First-principles data

| Formula | Space group | Case | Theory | Remark | Result |
|---|---|---|---|---|---|
| Ba₂Ir₀.₇₃₃Sn₀.₂₆₇O₄ | #139 | randomly mixed alloy | r2SCAN | - | formation energy -2.26 eV/atom |
| tricadmium silicate | #129 | hydrogen in an interstitial position (Hᵢ), in the growth regime where the defect forms most readily | r2SCAN with HSE06 band edges | - | formation energy with Fermi level at valence band top (charge +1) -2.06 eV; formation energy with Fermi level at valence band top (charge 0) 0.44 eV |
| Sc₃Mg₂In | #164 | (101̄0) surface, ScMg-terminated, with ScIn beneath | r2SCAN | - | surface energy 1.30 J/m2 |
| CaAu3Al7 | R-3c | (0001) surface, ending in half a plane of Ca over 3 Al | r2SCAN | - | surface energy 1.37 J/m2 |
| La₃InB | #221 | (1 1 1) surface, terminated by a half-occupied layer of B, with La₃In beneath | r2SCAN | - | surface energy 0.95 J/m2 |
| RuSi₄P₄ | #1 | oxygen replacing phosphorus (O_P), Wyckoff position 1a at (0.77, 0.64, 0.56), chemical potentials most favourable to the defect | r2SCAN with HSE06 band edges | further charges may be stable | formation energy with Fermi level in mid gap 2.65 eV |
| HoBi2O4Br | P4/mmm | (102) surface, ending in O over O and Bi | r2SCAN | - | outer atoms move out from slab middle (O) -0.27 Å |
| CdBeS₂ | #33 | sulfur antisite on the cadmium site (S_Cd) | HSE06 | - | transition level above valence band (+2/+1) 0.02 eV; transition level below conduction band (+2/+1) 3.58 eV; transition level above valence band (+1/0) 0.96 eV; transition level below conduction band (+1/0) 2.64 eV; transition level above valence band (0/-1) 1.89 eV; transition level below conduction band (0/-1) 1.70 eV |
| Mg3HgS4 | P-43m | (110) surface, ending in Mg2S2 over MgHgS2, from the bulk band edges | HSE06 | - | ionization potential 6.82 eV |
| 1:2 ordered perovskite barium magnesium tantalate | - | oxygen vacancy defect (Vac_O), on the 6i (0.17, 0.83, 0.68) site | r2SCAN with HSE06 band edges | further charges may be stable | zero phonon line (hole capture at charge +1) 3.41 eV; relaxation energy (hole capture at charge +1) 1.15 eV; mean phonon energy (hole capture at charge +1) 57 meV; lower bound on the Huang Rhys factor (hole capture at charge +1) 20.3; classical barrier to nonradiative capture (hole capture at charge +1) 1.10 eV; emission peak if radiative (hole capture at charge +1) 2.26 eV |
| anatase titania | - | Mgᵢ diffusion, +2 charge state | HSE06 | - | migration barrier (in all three dimensions) 0.63 eV |
| Sc₄RuCu₂Ga | #166 | (101̄1) surface, terminated by a half-occupied layer of Ga, with Sc beneath | r2SCAN | - | work function 3.55 eV |